crystal & case & functional & remark & result \\
\hline
N at the coincidence interface of Ru(0001) with Ti(0001) & one solute atom per 1.01 nm², matched at 16:13 surface cells, rotated by 13.9°, Ti strained by 2.2% and 2.2% & DFT (r2SCAN) & this method missed its lab check; an idealized interface, with no sites tried inside the Ti; the conductor would break within itself first & Rice-Wang change in the work of separation per solute atom (negative if embrittling) (solute on the Ti fracture surface) -1.12 eV; change in the work of separation per area (solute on the Ti fracture surface) -0.18 J/m² \\
pristine C54 TiSi2(001) & surface Ti atom (bonded to 8 Si, and to N of the adsorbate; 0.1 Å above the adsorbate-free surface's top heavy atom; one of 2 alike) beside reacted SiH2(NHtBu)2 (split into C8H21N2Si (on Si and Ti) and H (on Si)), adsorbate coverage of 0.64 per nm² & RPBE ΔSCF on r2SCAN+rVV10 geometries & its lab check passed, but had no case like this; the thin slab distorts; the surface is metastable, as it has a lower form; its calibration, in a metal, may not carry over; other products may be lower & core-level Ti 2p3/2 binding energy (from the Fermi level, calibrated to one measured line) 454.06 eV \\